DFT results

Mg2PtSi2 (P4/mbm)
functional: r2SCAN meta-GGA
volume-normalized absorption cross section of a small nanosphere in water (400–700 nm): 16 μm²/μm³
volume-normalized absorption cross section of a small nanosphere in water (700–1350 nm): 4.1 μm²/μm³

Rb2Au2PaTe4 (C2/m)
functional: r2SCAN+rVV10 shifted to the HSE06 gap
index of refraction at 589 nm for light polarized 34° from the c-axis: 2.73
nb(589 nm): 3.10
n(589 nm) at 12° from the a axis: 3.16

Sr4AuN2 (Cmcm)
functional: r2SCAN+rVV10
interband imaginary permittivity ε″ at 0.5 eV: 6.7
interband imaginary permittivity ε″ at 0.75 eV: 2.9
interband imaginary permittivity ε″ at 1 eV: 2.6
interband imaginary permittivity ε″ at 1.25 eV: 3.5
interband imaginary permittivity ε″ at 1.5 eV: 7.9
interband imaginary permittivity ε″ at 2 eV: 9.9

Ba2InAlSe5 (Cmc21)
functional: r2SCAN+rVV10 shifted to the HSE06 gap
calculated optical absorption onset relative to Eg: 0.16 eV
direct absorption onset at α = 10 μm⁻¹: 3.06 eV
direct-transition absorption coefficient α(589 nm): 0.23 per μm
ideal solar cell efficiency for a 0.5 μm thick absorber with direct absorption only: 17.0 %

Sr2PdAgIn4 (Amm2)
functional: r2SCAN meta-GGA
ε1 at 633 nm: -1.1
imaginary relative permittivity (2nk) at 633 nm: 18

In2Sb (P-3m1)
functional: r2SCAN+rVV10
E_f: -0.07 eV/atom

Hf2Zr2O (P4/mmm)
functional: r2SCAN meta-GGA
modulus of rigidity: 77.7 GPa
modulus of elasticity in tension: 196 GPa
Poisson's ratio: 0.26
crystallographic density Dx: 9.98 g/cm³
bulk modulus: 138 GPa
universal elastic anisotropy index: 0.32

CaScPd2Al4 (Amm2)
functional: r2SCAN meta-GGA
intraband plasma frequency: 4.25 eV
√⟨v_F²⟩: 5.03 ×10⁵ m/s
ρ0 × λ: 14.6 ×10⁻¹⁶ Ω m²
minimum unscreened plasma frequency: 3.89 eV
largest principal value of ωp: 4.73 eV
product of resistivity and electron mean free path along the most favourable axis: 12.6 ×10⁻¹⁶ Ω m²